First-principles data

r²SCAN+D3(BJ) run on Sn7ZnO8 (space group Amm2), neutral Sn vacancy (site 1 of 5), 32-atom cell, from the pure elements finished: formation energy = 2.18 eV
DFT-HSE06 run on La3InSn3 (space group P-1), neutral V_La (8-fold site), supercell size: 28 atoms, reference: pure elements (remark: doubtful: it includes the strain energy of another functional's geometry) finished: formation energy = 3.08 eV
MACE-MPA-0 (machine-learned potential) run on In5Ga3P3As5 (space group Pmm2), neutral In vacancy (next to 2 As and 2 P), 32-atom cell, from the pure elements finished: formation energy = 2.29 eV
DFT-r2SCAN run on Mg6CuGaO8 (space group P4/mmm), neutral V_Mg (site 1 of 3), supercell size: 32 atoms, reference: pure elements finished: formation energy = 4.12 eV
DFT-r2SCAN run on Ti4SiC2Sb (space group P-6m2), neutral Si_C, supercell size: 32 atoms, reference: pure elements finished: formation energy = 3.30 eV
MACE-MPA-0+D3(BJ) (machine-learned potential) run on Ba2SrIn2As4 (space group P-1), neutral V_As (3-fold site), supercell size: 36 atoms, reference: pure elements finished: formation energy = 1.69 eV
MACE-MPA-0 (machine-learned potential) run on LiMoS2 (space group P-1), neutral Mo_Li (site 1 of 2), supercell size: 32 atoms, reference: pure elements finished: formation energy = 2.95 eV
DFT-HSE06 run on Ba2HgSb2 (space group Cmc21), neutral V_Sb (6-fold site), supercell size: 30 atoms, reference: pure elements (remark: doubtful: it includes the strain energy of another functional's geometry) finished: formation energy = 1.76 eV
r²SCAN+rVV10 run on iron(II) diphosphate (space group C2/m), neutral V_O (site 3 of 3), supercell size: 33 atoms, reference: pure elements (remark: doubtful: it includes the strain energy of another functional's geometry) finished: formation energy = 3.97 eV
MS1 run on K4Ag2SbBi (space group Amm2), neutral V_Bi, supercell size: 32 atoms, reference: pure elements (remark: doubtful: it includes the strain energy of another functional's geometry) finished: formation energy = 2.58 eV
r²SCAN+D3(BJ)+SOC run on Cd8SSeTe6 (space group R3m), neutral S_Te (site 4 of 6), supercell size: 48 atoms, reference: pure elements (remark: doubtful: it includes the strain energy of another functional's geometry) finished: formation energy = -0.43 eV
r²SCAN+rVV10 run on NaYCoWO6 (space group P21), neutral Y vacancy, 40-atom cell, from the pure elements (remark: doubtful: it includes the strain energy of another functional's geometry) finished: formation energy = 10.44 eV